Calculated properties

crystal & space group & method & remark & result \\
\hline
CdZnSe$_{2}$ & Pmn2$_{1}$ & r2SCAN+rVV10 & - & V$_{zz}$ at the Cd nucleus -2.16 ×10²¹ V/m²; EFG asymmetry parameter η at the Cd site 0.00; V$_{zz}$ at the Zn nucleus -0.62 ×10²¹ V/m²; EFG asymmetry parameter η at the Zn site 0.67; size of the Zn NMR quadrupolar coupling C$_{Q}$ 1.82 MHz; position of the highest-frequency peak in the zinc NQR spectrum 0.509 MHz \\
La$_{6}$Si$_{2}$Te$_{3}$S & C2/m & r2SCAN+rVV10 & - & ρλ product along the least favorable axis 38.0 ×10⁻¹⁶ Ω m² \\
TaNb4Ni4P4 & I4/m & r2SCAN & - & optical dielectric constant (real part, 633 nm) 5.6; imaginary part of the dielectric function at 633 nm 23 \\
Ca$_{4}$GeBr$_{4}$ & C2/m & r2SCAN+rVV10 shifted to the HSE06 gap & - & calculated absorption onset relative to the band gap 0.12 eV; direct absorption edge (α = 10 μm⁻¹) 2.20 eV; α$_{direct}$ at λ = 589 nm 6.1 per μm; ideal PCE at 0.5 μm absorber thickness (direct transitions only) 26.5 % \\
Ca$_{2}$PdSn$_{8}$ & P4/mmm & r2SCAN & - & enthalpy of formation -0.3 eV/atom \\
Cs$_{2}$KMg$_{2}$H$_{7}$ & I4/mmm & HSE06 & - & calculated direct gap E$_{g}$^dir 4.26 eV; calculated band-gap energy (incl. SOC) 4.22 eV \\
Sc$_{4}$TiN$_{5}$ & I4/mmm & r2SCAN & - & interband ε$_{2}$ at 3 eV 6.8; interband ε$_{2}$ at 5 eV 7.3 \\
BaAsN & P-6m2 & r2SCAN+rVV10 & - & V$_{zz}$ at the As nucleus 24.0 ×10²¹ V/m²; EFG asymmetry parameter η at the As site 0.00; size of the As NMR quadrupolar coupling C$_{Q}$ 181 MHz; position of the highest-frequency peak in the arsenic NQR spectrum 90.3 MHz; V$_{zz}$ at the N nucleus -7.41 ×10²¹ V/m²; EFG asymmetry parameter η at the N site 0.00 \\
CaLa$_{2}$Ru$_{6}$P$_{6}$ & Immm & r2SCAN & - & optical dielectric constant (real part, 633 nm) 5.4; imaginary part of the dielectric function at 633 nm 15 \\
cesium thorium iodide Cs2ThI8 & C2/m, #12 & r2SCAN+rVV10 & - & atomic volume 50 Å³/atom \\
Ba$_{3}$Pd$_{2}$Ag$_{2}$Zn$_{4}$ & P$\bar{3}$m1 & r2SCAN & - & R(450 nm) 55 %; R(550 nm) 57 %; R(633 nm) 58 %; R(650 nm) 59 % \\
K3CeNp2S6 & C2/m & r2SCAN+rVV10 & - & electron effective mass m$_{e}$* along the b direction 0.47 mₑ; m$_{e}$* along a 0.47 mₑ; electron effective mass perpendicular to the ab plane 0.76 mₑ \\
Rb$_{2}$Mg(TeO$_{3}$)$_{2}$ & R$\bar{3}$m & r2SCAN & - & size of the O NMR quadrupolar coupling C$_{Q}$ 6.33 MHz; position of the highest-frequency peak in the oxygen NQR spectrum 1.90 MHz \\
IrPd2Ga2 & Cmmm & r2SCAN & elastically unstable & elastic constant C$_{11}$ 287 GPa; elastic constant C$_{12}$ 155 GPa; elastic constant C$_{13}$ 114 GPa; elastic constant C$_{22}$ 270 GPa; elastic constant C$_{23}$ 123 GPa; elastic constant C$_{33}$ 282 GPa \\
AgAlSeS & Cc & GW (G0W0@r2SCAN) & - & calculated direct gap E$_{g}$^dir 2.97 eV; quasiparticle weight at the valence band maximum 0.78; Z factor at the conduction band edge 0.81; calculated band-gap energy (incl. SOC) 2.96 eV; calculated E$_{g}$^dir (with SOC) 2.96 eV \\
Mg$_{5}$Ga$_{2}$Al & P6$_{3}$/mmc & r2SCAN & - & plasma frequency ω$_{p}$ 4.77 eV; rms Fermi velocity ⟨v_F²⟩^(1/2) 8.21 ×10⁵ m/s; product of electrical resistivity ρ and carrier mean free path λ 18.4 ×10⁻¹⁶ Ω m²; lowest free-carrier plasma energy 3.73 eV; max. plasma freq. 5.21 eV; ρλ along the most favorable axis 15.7 ×10⁻¹⁶ Ω m² \\
CrMn6GaN2 & P4/mmm & r2SCAN & - & plasma frequency ω$_{p}$ 3.10 eV; rms Fermi velocity ⟨v_F²⟩^(1/2) 3.88 ×10⁵ m/s; product of electrical resistivity ρ and carrier mean free path λ 21.8 ×10⁻¹⁶ Ω m²; lowest free-carrier plasma energy 2.54 eV; max. plasma freq. 3.35 eV; ρλ along the most favorable axis 18.7 ×10⁻¹⁶ Ω m² \\
CrCoNi$_{14}$ & Amm2 & r2SCAN & - & atomic volume 11 Å³/atom \\
Y$_{2}$RhAu$_{3}$Al$_{4}$ & P$\bar{4}$m2 & r2SCAN & - & N(E$_{F}$) 0.53 per eV per atom \\
HfMnRhIr & F-43m & r2SCAN & - & nearest-neighbour Hf–Ir distance 2.74 Å; nearest-neighbour Hf–Rh distance 2.74 Å; nearest-neighbour Mn–Rh distance 2.74 Å \\
Sr$_{2}$MgAg$_{4}$In$_{3}$ & P$\bar{4}$m2 & r2SCAN & - & enthalpy of formation -0.3 eV/atom \\
Mn$_{3}$Cr(PO$_{4}$)$_{4}$ & Pm & HSE06 & - & calculated direct gap E$_{g}$^dir 2.81 eV \\
CsLi$_{2}$SeBr & I4mm & r2SCAN+rVV10 & - & atomic volume 27 Å³/atom \\
Pd2Si & P-62m & r2SCAN & - & R(450 nm) 57 %; R(550 nm) 50 %; R(633 nm) 51 %; R(650 nm) 50 % \\